DFT results

trigonal Be$_{3}$Mg$_{3}$SeTe$_{5}$ in No. 156
functional: HSEsol
computed minimum direct energy gap: 2.746 eV
m$_{h}$* (harmonic average over directions): 0.513 m₀

FeMnCo2Pt8 in P-31m
functional: MACE-MPA-0 (machine-learned potential)
remark: without LO-TO splitting
maximum zone-center phonon frequency (no LO-TO splitting): 249 cm^-1

trigonal CsAlAsH in No. 156, +2.4% (0001) biaxial strain, out-of-plane dimension fixed
functional: HSE06
computed band gap: 2.3 eV

TlZn2I5 in C2, on the lattice of CsZn2I5
functional: AM05
computed minimum direct energy gap: 3.216 eV

orthorhombic AgCu$_{2}$GaTe$_{4}$ in No. 25
functional: r²SCAN
crystallographic density D$_{x}$: 6.143 g/cm3
mean nearest-neighbour (NN) spacing: 2.572 Å

tetragonal Pt$_{4}$Rh in No. 87, in the Co$_{4}$Rh lattice
functional: optPBE-vdW
computed band gap: 0.0 eV

MgMnRu2 in R-3m
functional: HSE12s
computed band gap: 0.0 eV

rhombohedral K$_{3}$Ag$_{3}$SbAs in No. 160, at 6 GPa
functional: SOGGA11
strong optical absorption onset E$_{onset}$ at 10 μm⁻¹: 1.648 eV
R(589 nm): 46.06 %
real part of the complex refractive index at 589 nm: 4.441
k (589 nm): 1.824
real part of the complex refractive index at 193 nm: 1.151
k (193 nm): 1.117

tetragonal TiIr$_{2}$Al$_{5}$ in No. 139
functional: PBEsol
elastic stiffness constant C$_{33}$: 218.8 GPa
elastic stiffness constant C$_{44}$: 96.25 GPa
Poisson's ratio (Voigt–Reuss–Hill average): 0.238
v$_{L}$ (polycrystal): 5.859 km s⁻¹
polycrystalline transverse sound velocity: 3.436 km s⁻¹
θ$_{D}$ from the mean sound velocity: 461.9 K

rhombohedral In$_{2}$Ga$_{5}$P$_{7}$ in No. 160, +4.5% strain along [0001], no Poisson relaxation
functional: PBEsol
m$_{h}$* (harmonic average over directions): 0.213 m₀
strain energy: 20.28 meV/atom
uniaxial stress (tension positive): 6.594 GPa

trigonal KAgPtF$_{6}$ in No. 149
functional: HSE06
remark: doubtful
conduction-band effective mass: 4.48 m₀

tetragonal BaPd$_{2}$Sb$_{2}$ in No. 139, +2.4% strain applied along the [100] axis
functional: HSEsol
density of states within about 0.2 eV of the Fermi energy: 0.361 states/eV per atom